Simulation summary

With PW6B95-D3(BJ)//ωB97X-D3(BJ), we obtain for the gas-phase abstraction TiF4 + SiH3 → TiF3 + SiH3F (remark: the same calculation in ωB97M-V missed its lab check on activation energies) an activation enthalpy at 298 K (from separated reactants, doublet path) of 16.6 kJ/mol.

With LC-ωPBE-D3(BJ)/SMD//B3LYP-D4, we obtain for the aqueous cleavage of the Si-C bond of Si(OH)3-CH2OH (a cluster model of a low-k film, as made or after a plasma) by acid hydrolysis with H3O⁺ (3 further explicit waters, etchant at 1 mol/L, dissociative path) (remark: this method missed its lab check; probably too high, as the hydronium must stay beside the bond) a Gibbs energy barrier at 25 °C (largest rise from the reactants or any minimum reached first) of 190.4 kJ/mol and a log10 of the Eyring rate per bond in s⁻¹ (25 °C, 1 mol/L of etchant) of -20.6.

With ωB97M-V//r2SCAN+rVV10, we obtain for SiMe3F adsorbed on hydroxylated monoclinic ZrO2(-111), with 4.5 bridging OH per nm² (coverage 0.75 per nm², intact) (remark: not checked against measurements; at best metastable, as a reacted form is lower in r2SCAN+rVV10) an adsorption energy (negative if bound) of -0.89 eV.

Calculations on an isolated pair of neutral Cr and Ge atoms (lowest electronic state found, spin-unrestricted) with scalar-relativistic r2SCAN yield an expectation value of S² (0.6 Å apart) of 0.00, an expectation value of S² (0.7 Å apart) of 0.00, an expectation value of S² (0.8 Å apart) of 0.00, an expectation value of S² (0.9 Å apart) of 0.00, an expectation value of S² (1 Å apart) of 0.00 and an expectation value of S² (1.1 Å apart) of 2.02.

Calculations on gaseous MoCl4Br (name: bromotetrachloromolybdenum) with ωB97M-V//ωB97X-D3(BJ) yield a Mo 4d share of the orbital emptied by vertical ionization of 60 %, a Cl 3p share of the orbital emptied by vertical ionization of 29 %, a Br 4p share of the orbital emptied by vertical ionization of 8 % and a root-mean-square radius of the orbital emptied by vertical ionization of 1.7 Å.

With r2SCAN+rVV10, we obtain for layered hexagonal Al0.75Sc0.25N doped with 8.33 cat% La, held flat (clamped to the wurtzite phase's (0001) plane at +3% biaxial strain, one quasi-random Al32Sc12La4N48 cell) an effective coordination number of Al of 3.9, a mean bond length of Al of 1.922 Å, an effective coordination number of La of 4.6, a mean bond length of La of 2.309 Å, an effective coordination number of Sc of 4.4 and a mean bond length of Sc of 2.089 Å.

With HSE06 on r2SCAN+rVV10 geometries, we obtain for a 4-layer stack of BN in Ab Ca Ab Bc stacking (sites lettered from the bottom, anions in capitals) (remark: not checked against measurements) a share of the conduction band minimum on layer 1 from the bottom of 6 %, a share of the conduction band minimum on layer 2 from the bottom of 22 %, a share of the conduction band minimum on layer 3 from the bottom of 39 % and a share of the conduction band minimum on layer 4 from the bottom of 33 %.

Calculations on the fifth intermediate in the aqueous cleavage of the Si-O bond of SiF3-OSi(NH2)3 (a cluster model of silicon oxynitride) by HF2⁻ (3 further explicit waters, etchant at 1 mol/L, associative path; at this point: adduct) with ωB97M-V/SMD//B3LYP-D4 yield a Si-O Wiberg bond order (bond to the leaving group) of 0.51, an intrinsic atomic orbital charge on the central Si of 1.98 e and an intrinsic atomic orbital charge on the leaving O of -1.01 e.